## amorphous InGaZnO4 of low density (5.53 g/cm³), Zn atom (bonded to 4 O; 3.48 Å from the defect) at an O vacancy holding two H (charge 0; as two H on metals; the missing O was bonded to 2 In, 1 Ga and 1 Zn; nearest metals Ga at 1.7 Å, Zn at 2.1 Å, In at 2.5 Å, In at 2.8 Å and Ga at 2.9 Å)
LAK on r2SCAN geometries results
remark: such values missed their lab check; a learned potential made the glass
zinc-67 quadrupolar coupling C_Q: 24.0 MHz

## phenol adsorbed on α-cristobalite SiO2(101) with 4.9 single silanols per nm², molecularly adsorbed at 0.61 per nm²
RPBE-D3//r2SCAN+rVV10 results
remark: the same calculation in r2SCAN+rVV10 missed its lab check
adsorption energy E$_{ads}$ (negative = exothermic): -0.78 eV